Formula & Case & Functional & Remark & Quadrupole coupling C_Q of ¹¹⁵In [MHz] \\
\hline
amorphous InGaZnO$_4$ & In atom (bonded to 4 O; to 5 O without the defect; 3.29 Å from the defect) at interstitial H (charge -1; as H on metal; nearest metals Zn at 1.6 Å, Zn at 1.7 Å, In at 3.2 Å, In at 3.2 Å and Ga at 3.3 Å) & LAK on r²SCAN geometries & such values missed their lab check, which had only other elements; a learned potential made the glass; usually not the lowest form at this charge & 113 \\